DFT results

Formula	Space group	Method	Lowest optical phonon at the zone centre (negative if imaginary) [cm⁻¹]
PtCuIrRu	P4mm, no. 99	r2SCAN	95.94